Simulation summary

[HSE06 on r2SCAN geometries] amorphous In2O3, In atom (bonded to 5 O; 2.90 Å from the defect) at an O vacancy holding one H (charge +1; as H on metal; the missing O was bonded to 3 In; nearest metals In at 1.9 Å, In at 2.0 Å, In at 2.9 Å, In at 3.6 Å and In at 3.7 Å) (remark: such values missed their lab check, which had only other elements; a learned potential made the glass): C_Q(¹¹⁵In) = -276 MHz
[HSE06 on r2SCAN geometries] non-crystalline In–Ga–Zn oxide with [In]:[Ga]:[Zn] = 3:1:2, In atom (bonded to 6 O; 3.92 Å from the defect) at an O vacancy holding two H (charge 0; as two H on metals; the missing O was bonded to 2 In, 1 Ga and 1 Zn; nearest metals In at 2.1 Å, In at 2.1 Å, Ga at 2.3 Å, Zn at 2.8 Å and Ga at 3.3 Å) (remark: such values missed their lab check, which had only other elements; a learned potential made the glass; includes a lasting rearrangement of the glass): C_Q(¹¹⁵In) = 260 MHz
[HSE06 on r2SCAN geometries] amorphous InGaZnO4 (cooled at 3 K/ps), In atom (bonded to 4 O; 2.66 Å from the defect) at interstitial H (charge +1; as a hydroxyl; nearest metals Zn at 2.4 Å, Zn at 2.5 Å, In at 2.7 Å, Ga at 2.7 Å and Zn at 2.8 Å) (remark: such values missed their lab check, which had only other elements; a learned potential made the glass; includes a lasting rearrangement of the glass): C_Q(¹¹⁵In) = -314 MHz
[r2SCAN] non-crystalline In–Ga–Zn oxide with [In]:[Ga]:[Zn] = 3:1:1, In atom (bonded to 5 O; 3.06 Å from the defect) at an O vacancy holding one H (charge +1; as H on metal; the missing O was bonded to 2 In and 1 Zn; nearest metals In at 1.8 Å, Zn at 1.9 Å, In at 2.1 Å, In at 3.3 Å and Zn at 3.4 Å) (remark: such values missed their lab check, which had only other elements; a learned potential made the glass; includes a lasting rearrangement of the glass; the sign means little, as η is near 1): C_Q(¹¹⁵In) = -96 MHz, asymmetry parameter η of the electric field gradient tensor = 0.96
[HSE06 on r2SCAN geometries] non-crystalline In–Ga–Zn oxide with [In]:[Ga]:[Zn] = 1:3:6, In atom (bonded to 6 O at 2.11 to 2.36 Å), defect-free, melt-quenched sample 4 (remark: such values missed their lab check, which had only other elements; a learned potential made the glass): C_Q(¹¹⁵In) = 174 MHz
[LAK on r2SCAN geometries] non-crystalline In–Ga–Zn oxide with [In]:[Ga]:[Zn] = 2:1:1, In atom (neighbours O at 2.14, 2.14, 2.24, 2.27, 2.32 and 2.56 Å; nearest metal Ga at 3.10 Å; 1.98 Å from the defect) at an O vacancy (charge +2; the missing O was bonded to 1 In and 2 Ga; nearest metals In at 2.0 Å, Ga at 2.6 Å, Ga at 2.7 Å, Zn at 3.1 Å and Zn at 3.3 Å) (remark: such values missed their lab check, which had only other elements; a learned potential made the glass): C_Q(¹¹⁵In) = 238 MHz, asymmetry parameter η of the electric field gradient tensor = 0.69
[HSE06 on r2SCAN geometries] amorphous InZnO_x (In/Zn = 2/1), In atom (bonded to 6 O; 3.41 Å from the defect) at an O vacancy (charge +2; the missing O was bonded to 4 In; nearest metals In at 2.0 Å, In at 2.1 Å, In at 2.3 Å, In at 2.6 Å and In at 3.4 Å) (remark: such values missed their lab check, which had only other elements; a learned potential made the glass): C_Q(¹¹⁵In) = 216 MHz
[LAK on r2SCAN geometries] amorphous In-Ga-Zn oxide (In:Ga:Zn = 4:2:3), In atom (bonded to 5 O at 2.10 to 2.27 Å), defect-free, quenched sample 1 (remark: such values missed their lab check, which had only other elements; a learned potential made the glass): C_Q(¹¹⁵In) = -155 MHz
[HSE06 on r2SCAN geometries] amorphous InGaO_x (In/Ga = 3/1), In atom (bonded to 5 O; 2.45 Å from the defect) at interstitial H (charge -1; as a hydroxyl; nearest metals In at 2.4 Å, In at 2.5 Å, In at 2.6 Å, Ga at 2.9 Å and In at 2.9 Å) (remark: such values missed their lab check, which had only other elements; a learned potential made the glass; it may ionize in a larger cell; metals trap two of the electrons, and in HSE06 such forms are almost never as stable as charge +1): C_Q(¹¹⁵In) = -233 MHz
[r2SCAN with semicore states] amorphous In-Zn oxide (In:Zn = 1:2), In atom (bonded to 6 O at 2.12 to 2.23 Å), defect-free, quenched sample 2 (remark: such values missed their lab check, which had only other elements; a learned potential made the glass; the sign means little, as η is near 1): C_Q(¹¹⁵In) = 132 MHz
[r2SCAN] amorphous In-Ga oxide (In:Ga = 2:1), In atom (bonded to 5 O; 3.60 Å from the defect) at an O vacancy (charge 0; the missing O was bonded to 1 In and 2 Ga; nearest metals Ga at 2.0 Å, In at 2.1 Å, Ga at 2.3 Å, In at 2.4 Å and In at 3.2 Å) (remark: such values missed their lab check, which had only other elements; a learned potential made the glass): C_Q(¹¹⁵In) = 165 MHz, asymmetry parameter η of the electric field gradient tensor = 0.28
[HSE06 on r2SCAN geometries] amorphous In-Ga oxide (In:Ga = 1:1), In atom (bonded to 5 O at 2.03 to 2.27 Å), defect-free, quenched sample 2 (remark: such values missed their lab check, which had only other elements; a learned potential made the glass; the sign means little, as η is near 1): C_Q(¹¹⁵In) = -218 MHz